AlN, layered hexagonal, buckling suppressed by constraint, cation-site dopants Zn (16.7%) and Zr (16.7%), in-plane cell vectors of the wurtzite phase's (0001) plane scaled by +3% biaxial strain, one special quasi-random Al$_{32}$Zn$_8$Zr$_8$N$_{48}$ cell by r2SCAN+rVV10 => Q$_{Bader}$(Al), mean 2.52 e, Q$_{Bader}$(Zn), mean 1.12 e, Q$_{Bader}$(Zr), mean 2.30 e, Q$_{Bader}$(N), mean -2.25 e
SiH3N(CH3)2 adsorbed on Si-terminated Mo3Si(110) precovered with 14.8 F per nm², 1.35 nm² cell by r2SCAN+rVV10//rev-vdW-DF2 (remark: the same calculation in rev-vdW-DF2 missed its lab check on clean surfaces; the surface itself rearranges; the layer rearranges into a lower form than its reference; an adsorbed state may be short-lived; it may split as it lands; may include a further rebuilding of the surface; it binds differently on the clean surface) => change in E$_{ads}$ with respect to the pristine surface (positive = less strongly bound) 1.79 eV
Ru(CO)4 adsorbed on Ru/Si-terminated CsCl-type RuSi(110) precovered with 16.5 Ru per nm², 0.97 nm² cell by RPBE//rev-vdW-DF2 (remark: the same calculation in rev-vdW-DF2 missed its lab check on clean surfaces; the program warned about an electronic state; an adsorbed state may be short-lived; it may split as it lands) => E$_{ads}$ (negative if bound) -3.31 eV
a-In$_2$O$_3$, O atom (bonded to 3 In; 3.84 Å from the defect) at an O vacancy (charge 0; the missing O was bonded to 4 In; nearest metals In at 1.7 Å, In at 2.0 Å, In at 2.3 Å, In at 2.7 Å and In at 3.4 Å) by r²SCAN (remark: not checked against measurements; a learned potential made the glass; with the core hole its sign may differ) => initial-state O 1s binding energy relative to the average for oxygen in the defect-free film 0.21 eV, change in the atom's initial-state O 1s binding energy on introducing the defect 0.17 eV